Simulation summary

We ran MS2 on the (11$\bar{2}$0) surface plane of gallium aluminum arsenide (GaAl$_{2}$As$_{3}$) (space group P3m1) (film thickness 8.0 Å) (remark: doubtful: it includes the strain energy of another functional's geometry) and found that its specific surface energy is 0.8 J/m^2.
We ran hybrid DFT (HSE06) on the RhSbO$_{4}$ (010) surface (space group P2$_{1}$/c) (film thickness 4.6 Å) and found that its specific surface energy is 1.3 J/m^2.
We ran DFT (PBEsol) on the (110) surface of Rh5Zn4Si (space group P4/mmm) (8.3 Å film) and found that its specific surface energy is 1.9 J/m^2.
When the (110) surface of SrPbSe2 (space group P4/mmm) (18.4 Å film) is calculated with BLYP (remark: doubtful: it includes the strain energy of another functional's geometry), the specific surface energy is 0.1 J/m^2.
We ran vdW-DF3-opt1 on the LiZnPO$_{4}$ (100) surface (space group I$\bar{4}$) (film thickness 9.5 Å) (remark: doubtful: it includes the strain energy of another functional's geometry) and found that its specific surface energy is 0.8 J/m^2.
We ran hybrid DFT (HSE06) on the intermetallic Sc$_{4}$Ir$_{3}$Ag (11$\bar{2}$0) surface (space group R$\bar{3}$m) (film thickness 9.1 Å) (remark: doubtful: it includes the strain energy of another functional's geometry) and found that its specific surface energy is 1.6 J/m^2.
We ran DFT (r2SCAN) on the (11-20) surface of SrPtAl2 (space group R-3m) (4.3 Å film) and found that its specific surface energy is 1.1 J/m^2.
We ran hybrid DFT (HSE06) on the intermetallic FeCoNi$_{3}$ (001) surface (space group Cmcm) (film thickness 3.5 Å) (remark: doubtful: it includes the strain energy of another functional's geometry) and found that its specific surface energy is 1.9 J/m^2.